The (010) surface of AgCu2Sn (P21/m) (4.3 Å film) was studied in DFT-LDA, where its avg. NN distance r_NN equals 2.580 Å, its geometric slab thickness excluding atomic radii equals 2.509 Å and its shortest interatomic distance d_min equals 2.450 Å.
A (001) film of TiRuGe (about 12 Å thick (on the ordered crystal's own axes), with Si for the outermost Ti) was studied in DFT-LDA, where its density of electronic states g(E) within roughly 0.2 eV on either side of the Fermi level equals 0.473 states/eV per atom.
monoclinic MoO₄Ta (Pm, No. 6) was studied in DFT (PBE) (remark: doubtful: it includes the strain energy of another functional's geometry), where its formation enthalpy equals -2.09 eV per atom.
hexagonal CNNb₂ (112̄0) (P6̄m2, No. 187) (8.9 Å film) was studied in DFT (PBEsol), where its surface energy per unit area equals 3.00 J/m2.
Se_F (site 3 of 3) in rhombohedral Ba₂F₃H (R3m, No. 160) (1 in 12) was studied in vdW-DF2 (remark: doubtful: it includes the strain energy of another functional's geometry), where its substitutional energy equals 7.12 eV.
Neutral Si_C in orthorhombic CSi₇ (Amm2, No. 38) (32-atom cell, C-rich) was studied in revPBE (remark: doubtful: it includes the strain energy of another functional's geometry), where its formation energy equals -1.77 eV.
Within HSE06 hybrid DFT, a neutral W vacancy in WMoO6 (P4mm) (32-atom cell) (remark: doubtful: the cell's symmetry or starting geometry may have kept it from a lower structure) is found to have a theoretical largest gap near E_F of 1.757 eV and a theoretical HOMO-LUMO gap of 0.332 eV.
Within DFT (PBEsol), Al_Si (site 1 of 2) in rhombohedral CGe₃Si (R3m, No. 160) (1 in 8) is found to have a substitutional energy of 0.38 eV.